ordered CaAuAs0.75P0.25 [Cm]
functional: DFT-r2SCAN
remark: doubtful
volume: 22.0 Å³/atom